cubic MnIr2Ge (Fm-3m) by PBEsol → net spin moment 1.24 Bohr magnetons per atom
MnRh (Pm-3m) by LDA → net spin moment 1.98 Bohr magnetons per atom
tetragonal FeAlSn (I4mm) by SOGGA11 → net spin moment 0.33 Bohr magnetons per atom
tetragonal Hf3FeIr2 (P4/mmm), +2.4% isotropic strain within the (001) plane by PBEsol (remark: doubtful) → net spin moment 0.09 Bohr magnetons per atom